{"formula": "sodium hydrosulfide", "sg": "P2₁/m", "xc": "DFT-LDA", "volume [Å3/atom]": 15}
{"formula": "BeInAlSe2S2", "sg": "C2", "xc": "mBEEF", "average electron effective mass [m₀]": 0.27}